- Co₂HfSi₂ (space group I4/mmm): PBEsol density of states within about 0.4 eV of the Fermi level 0.545 states/eV per atom
- Al₂CuTa (space group P4/mmm), point defect Al_Cu⁰, supercell of 32 atoms: SCAN density of states within about 0.4 eV of the Fermi level 0.289 states/eV per atom
- BaMgAg (space group I4/mmm), neutral Ba vacancy, 30-atom cell: HSE06 density of states within about 0.4 eV of the Fermi level 0.617 states/eV per atom
- MoS₃TeTi (space group P3m1), point defect In_Mo (next to 6 S), substituted fraction x = 1/6: LDA density of states within about 0.4 eV of the Fermi level 0.536 states/eV per atom
- fcc Cu, point defect Cr_Cu, substituted fraction x = 1/27: HSE06 density of states within about 0.4 eV of the Fermi level 0.235 states/eV per atom, net spin moment of the cell 4.028 μB, largest spin moment on one atom 3.782 μB
- MoP (space group P3m1), point defect In_Mo, substituted fraction x = 1/18: PBEsol density of states within about 0.4 eV of the Fermi level 0.393 states/eV per atom
- Ba₃LaO₁₂Ti₄ (space group P4/mmm), point defect Sr_Ba (site 2 of 3), substituted fraction x = 1/6: r²SCAN density of states within about 0.4 eV of the Fermi level 0.198 states/eV per atom
- C15 Ir₂Pu, point defect Sc_Pu, substituted fraction x = 1/8: rVV10 density of states within about 0.4 eV of the Fermi level 2.087 states/eV per atom, spin polarisation near the Fermi level 70.04 %, net spin moment of the cell 33.78 μB, largest spin moment on one atom 4.891 μB
- Rh₃W (space group P6₃/mmc), point defect Sn_W, substituted fraction x = 1/6: vdW-DF-cx density of states within about 0.4 eV of the Fermi level 0.720 states/eV per atom
- Ag15InSn4 (space group P4/mmm), neutral Sn-on-Ag antisite (site 1 of 6), 40-atom cell: BEEF-vdW density of states within about 0.4 eV of the Fermi level 0.310 states/eV per atom
- CGe₃Si₄ (space group P4̄m2), point defect V_C⁰, supercell of 64 atoms: optPBE-vdW density of states within about 0.4 eV of the Fermi level 0.146 states/eV per atom
- Cu₄InTb (space group F4̄3m): HSE06 density of states within about 0.4 eV of the Fermi level 0.126 states/eV per atom, spin polarisation near the Fermi level -7.05 %, largest spin moment on one atom 6.046 μB
- CdO (space group Fm3̄m), point defect Te_Cd, with 25% tellurium: OFR2 density of states within about 0.4 eV of the Fermi level 0.317 states/eV per atom
- NbO₄V (space group Pbcn), point defect Ni_V, substituted fraction x = 1/8: HSE06 density of states within about 0.4 eV of the Fermi level 0.001 states/eV per atom, net spin moment of the cell 15 μB, largest spin moment on one atom 1.722 μB
- Sc₃Se (space group Pnma), point defect La_Sc (14-fold site), substituted fraction x = 1/24: r2SCAN+SOC density of states within about 0.4 eV of the Fermi level 0.960 states/eV per atom
- Hf₂NbS₈Zr (space group P3m1), point defect Cl_S (site 1 of 8), substituted fraction x = 1/32: rVV10 density of states within about 0.4 eV of the Fermi level 0.323 states/eV per atom
- Y2Sc4Sn3O2 (space group I4/mmm), Ge substituting for Sn (8-fold site), 1 in 9: optPBE-vdW density of states within about 0.4 eV of the Fermi level 0.530 states/eV per atom
- ScZrTi2P2 (space group I4mm), neutral Ti interstitial, 30-atom cell: mBEEF density of states within about 0.4 eV of the Fermi level 0.730 states/eV per atom
- PSn₆Te₁₁Y₁₈ (space group C2): HSE06 density of states within about 0.4 eV of the Fermi level 0.253 states/eV per atom
- NbNiP₂ (space group P6₃/mmc), point defect W_Nb, substituted fraction x = 1/8: r²SCAN density of states within about 0.4 eV of the Fermi level 0.363 states/eV per atom
- C₃GeSi₃Sn (space group P3m1), point defect Si_Ge⁰ (site 1 of 2), supercell of 48 atoms: HSE12s density of states within about 0.4 eV of the Fermi level 0.097 states/eV per atom
- C₃NTi₃V (space group Cm): GAM density of states within about 0.4 eV of the Fermi level 0.353 states/eV per atom
- HfNi₆Sn (space group P4/mmm), point defect V_Hf⁰, supercell of 32 atoms: r²SCAN density of states within about 0.4 eV of the Fermi level 0.670 states/eV per atom, spin polarisation near the Fermi level -35.83 %, net spin moment of the cell 3.417 μB, largest spin moment on one atom 0.286 μB
- Ca3Au2Ga7 (space group C2/m), Hf substituting for Ca (16-fold site), 1 in 9: r²SCAN density of states within about 0.4 eV of the Fermi level 0.326 states/eV per atom